First-principles data

1. S–Ar pair (neutral atoms, isolated), lowest electronic state found: scalar-relativistic r2SCAN highest occupied one-electron energy level at an internuclear separation of 0.45 Å -6.97 eV, highest occupied one-electron energy level at an internuclear separation of 0.5 Å -5.80 eV, highest occupied one-electron energy level at an internuclear separation of 0.6 Å -3.60 eV, highest occupied one-electron energy level at an internuclear separation of 0.7 Å -3.76 eV, highest occupied one-electron energy level at an internuclear separation of 0.8 Å -3.32 eV, highest occupied one-electron energy level at an internuclear separation of 0.9 Å -3.75 eV
2. an isolated pair of neutral Mg and I atoms, lowest electronic state found: scalar-relativistic r2SCAN highest occupied one-electron energy level at an internuclear separation of 0.2 Å -3.00 eV, highest occupied one-electron energy level at an internuclear separation of 0.25 Å -3.97 eV, highest occupied one-electron energy level at an internuclear separation of 0.3 Å -4.85 eV, highest occupied one-electron energy level at an internuclear separation of 0.35 Å -1.29 eV, highest occupied one-electron energy level at an internuclear separation of 0.4 Å -1.77 eV, highest occupied one-electron energy level at an internuclear separation of 0.45 Å -2.08 eV
3. an isolated pair of neutral Li and Mn atoms, lowest electronic state found: scalar-relativistic r2SCAN highest occupied one-electron energy level at an internuclear separation of 0.3 Å -4.93 eV, highest occupied one-electron energy level at an internuclear separation of 0.35 Å -5.05 eV, highest occupied one-electron energy level at an internuclear separation of 0.4 Å -5.27 eV, highest occupied one-electron energy level at an internuclear separation of 0.45 Å -5.27 eV, highest occupied one-electron energy level at an internuclear separation of 0.5 Å -4.92 eV, highest occupied one-electron energy level at an internuclear separation of 0.6 Å -4.61 eV
4. S–Bi pair (neutral atoms, isolated), lowest electronic state found: scalar-relativistic r2SCAN highest occupied one-electron energy level at an internuclear separation of 0.7 Å -2.67 eV, highest occupied one-electron energy level at an internuclear separation of 0.8 Å -2.60 eV, highest occupied one-electron energy level at an internuclear separation of 0.9 Å -2.60 eV, highest occupied one-electron energy level at an internuclear separation of 1 Å -2.64 eV, highest occupied one-electron energy level at an internuclear separation of 1.1 Å -2.73 eV, highest occupied one-electron energy level at an internuclear separation of 1.2 Å -2.83 eV
5. Al–Fe pair (neutral atoms, isolated), lowest electronic state found: scalar-relativistic r2SCAN highest occupied one-electron energy level at an internuclear separation of 1 Å -3.50 eV, highest occupied one-electron energy level at an internuclear separation of 1.1 Å -2.80 eV, highest occupied one-electron energy level at an internuclear separation of 1.2 Å -3.76 eV, highest occupied one-electron energy level at an internuclear separation of 1.3 Å -3.93 eV, highest occupied one-electron energy level at an internuclear separation of 1.4 Å -4.05 eV, highest occupied one-electron energy level at an internuclear separation of 1.5 Å -3.83 eV
6. Ti–Sn pair (neutral atoms, isolated), lowest electronic state found: scalar-relativistic r2SCAN highest occupied one-electron energy level at an internuclear separation of 2 Å -3.99 eV, highest occupied one-electron energy level at an internuclear separation of 2.2 Å -3.76 eV, highest occupied one-electron energy level at an internuclear separation of 2.4 Å -4.06 eV
7. Hg–Pb pair (neutral atoms, isolated), lowest electronic state found: scalar-relativistic r2SCAN highest occupied one-electron energy level at an internuclear separation of 1.6 Å -5.27 eV, highest occupied one-electron energy level at an internuclear separation of 1.8 Å -4.91 eV, highest occupied one-electron energy level at an internuclear separation of 2 Å -4.68 eV, highest occupied one-electron energy level at an internuclear separation of 2.2 Å -4.51 eV, highest occupied one-electron energy level at an internuclear separation of 2.4 Å -4.38 eV, highest occupied one-electron energy level at an internuclear separation of 2.6 Å -4.27 eV
8. Ni–Bi pair (neutral atoms, isolated), lowest electronic state found: scalar-relativistic r2SCAN highest occupied one-electron energy level at an internuclear separation of 0.8 Å -6.24 eV, highest occupied one-electron energy level at an internuclear separation of 0.9 Å -6.37 eV, highest occupied one-electron energy level at an internuclear separation of 1 Å -5.65 eV, highest occupied one-electron energy level at an internuclear separation of 1.1 Å -4.88 eV, highest occupied one-electron energy level at an internuclear separation of 1.2 Å -4.48 eV, highest occupied one-electron energy level at an internuclear separation of 1.3 Å -4.91 eV
9. an isolated pair of neutral Sc and Ag atoms, lowest electronic state found: scalar-relativistic r2SCAN highest occupied one-electron energy level at an internuclear separation of 2 Å -3.28 eV, highest occupied one-electron energy level at an internuclear separation of 2.2 Å -3.32 eV, highest occupied one-electron energy level at an internuclear separation of 2.4 Å -3.39 eV
10. Ta–Tl pair (neutral atoms, isolated), lowest electronic state found: scalar-relativistic r2SCAN highest occupied one-electron energy level at an internuclear separation of 1 Å -4.42 eV, highest occupied one-electron energy level at an internuclear separation of 1.1 Å -4.76 eV, highest occupied one-electron energy level at an internuclear separation of 1.2 Å -4.45 eV, highest occupied one-electron energy level at an internuclear separation of 1.3 Å -4.17 eV, highest occupied one-electron energy level at an internuclear separation of 1.4 Å -3.97 eV, highest occupied one-electron energy level at an internuclear separation of 1.5 Å -3.86 eV
11. an isolated pair of neutral B and Ti atoms, lowest electronic state found: scalar-relativistic r2SCAN highest occupied one-electron energy level at an internuclear separation of 0.35 Å -4.46 eV, highest occupied one-electron energy level at an internuclear separation of 0.4 Å -3.88 eV, highest occupied one-electron energy level at an internuclear separation of 0.45 Å -2.82 eV, highest occupied one-electron energy level at an internuclear separation of 0.5 Å -2.01 eV, highest occupied one-electron energy level at an internuclear separation of 0.6 Å -1.29 eV, highest occupied one-electron energy level at an internuclear separation of 0.7 Å -1.23 eV
12. an isolated pair of neutral Ar and Te atoms, lowest electronic state found: scalar-relativistic r2SCAN highest occupied one-electron energy level at an internuclear separation of 0.6 Å -3.79 eV, highest occupied one-electron energy level at an internuclear separation of 0.7 Å -3.85 eV, highest occupied one-electron energy level at an internuclear separation of 0.8 Å -3.28 eV, highest occupied one-electron energy level at an internuclear separation of 0.9 Å -3.62 eV, highest occupied one-electron energy level at an internuclear separation of 1 Å -4.36 eV, highest occupied one-electron energy level at an internuclear separation of 1.1 Å -4.36 eV